{"compound": "Fe2ZrO5", "space_group": "Cmcm", "system": "neutral O vacancy (next to 3 Fe and 1 Zr), 48-atom cell", "method": "DFT (r2SCAN)", "mean outward relaxation of the nearest neighbours around the defect [angstrom]": 0.119, "maximum host-atom displacement [angstrom]": 0.173}
{"compound": "Pb4Se3Te", "space_group": "No. 65", "system": "neutral selenium vacancy (V_Se) (site 2 of 2), 32-atom cell", "method": "DFT (r2SCAN)", "mean outward relaxation of the nearest neighbours around the defect [angstrom]": -0.048, "maximum host-atom displacement [angstrom]": 0.185}
{"compound": "CrAl8", "space_group": "I4/mmm", "system": "neutral Cr-on-Al antisite (next to 11 Al and 1 Cr), 27-atom cell", "method": "DFT (r2SCAN)", "mean outward relaxation of the nearest neighbours around the defect [angstrom]": -0.038, "maximum host-atom displacement [angstrom]": 0.098}
{"compound": "SnGe12Si", "space_group": "No. 160", "system": "neutral germanium vacancy (V_Ge) (site 7 of 12), 42-atom cell", "method": "DFT (r2SCAN)", "mean outward relaxation of the nearest neighbours around the defect [angstrom]": -0.279, "maximum host-atom displacement [angstrom]": 0.316}
{"compound": "NaMnSi2O6", "space_group": "No. 15", "system": "neutral sodium vacancy (V_Na), 40-atom cell", "method": "hybrid DFT (HSE06)", "mean outward relaxation of the nearest neighbours around the defect [angstrom]": 0.090, "maximum host-atom displacement [angstrom]": 0.244}
{"compound": "Hf2PdH2", "space_group": "No. 139", "system": "neutral hafnium vacancy (V_Hf), 25-atom cell", "method": "DFT (r2SCAN)", "mean outward relaxation of the nearest neighbours around the defect [angstrom]": 0.032, "maximum host-atom displacement [angstrom]": 0.107}
{"compound": "BaCa2Br6", "space_group": "No. 162", "system": "neutral bromine vacancy (V_Br), 27-atom cell", "method": "hybrid DFT (HSE06)", "mean outward relaxation of the nearest neighbours around the defect [angstrom]": -0.131, "maximum host-atom displacement [angstrom]": 0.231}
{"compound": "Pt2AuCu9", "space_group": "No. 123", "system": "neutral copper vacancy (V_Cu) (site 2 of 4), 48-atom cell", "method": "DFT (r2SCAN)", "mean outward relaxation of the nearest neighbours around the defect [angstrom]": -0.028, "maximum host-atom displacement [angstrom]": 0.042}
{"compound": "RhAgTe4", "space_group": "No. 10", "system": "neutral tellurium vacancy (V_Te) (4-fold site), 24-atom cell", "method": "DFT (r2SCAN)", "mean outward relaxation of the nearest neighbours around the defect [angstrom]": -0.080, "maximum host-atom displacement [angstrom]": 0.512}
{"compound": "MgSc2ZrO", "space_group": "P4/mmm", "system": "neutral Zr vacancy, 40-atom cell", "method": "DFT (r2SCAN)", "mean outward relaxation of the nearest neighbours around the defect [angstrom]": 0.014, "maximum host-atom displacement [angstrom]": 0.042}
{"compound": "Ga3Al4As7", "space_group": "No. 146", "system": "neutral arsenic vacancy (V_As) (site 2 of 3), 28-atom cell", "method": "DFT (r2SCAN)", "mean outward relaxation of the nearest neighbours around the defect [angstrom]": -0.184, "maximum host-atom displacement [angstrom]": 0.550}
{"compound": "BaBe2ZnB2O6F2", "space_group": "No. 147", "system": "neutral fluorine vacancy (V_F), 42-atom cell", "method": "DFT (r2SCAN)", "mean outward relaxation of the nearest neighbours around the defect [angstrom]": 0.044, "maximum host-atom displacement [angstrom]": 0.044}
{"compound": "Fe4PtNi3", "space_group": "No. 51", "system": "neutral nickel vacancy (V_Ni) (site 2 of 3), 32-atom cell", "method": "DFT (PBEsol)", "mean outward relaxation of the nearest neighbours around the defect [angstrom]": -0.010, "maximum host-atom displacement [angstrom]": 0.044}
{"compound": "Ti5FeN6", "space_group": "No. 12", "system": "neutral iron on the titanium site (Fe_Ti) (site 3 of 3), 36-atom cell", "method": "DFT (r2SCAN)", "remark": "not the ground state", "mean outward relaxation of the nearest neighbours around the defect [angstrom]": 0.055, "maximum host-atom displacement [angstrom]": 0.089}
{"compound": "Cd2SSe", "space_group": "I41/amd", "system": "neutral Cd vacancy, 32-atom cell", "method": "DFT (r2SCAN)", "mean outward relaxation of the nearest neighbours around the defect [angstrom]": 0.101, "maximum host-atom displacement [angstrom]": 0.172}
{"compound": "In2Ga2P3As", "space_group": "No. 6", "system": "neutral phosphorus vacancy (V_P) (site 6 of 6), 32-atom cell", "method": "DFT (r2SCAN)", "mean outward relaxation of the nearest neighbours around the defect [angstrom]": -0.173, "maximum host-atom displacement [angstrom]": 0.513}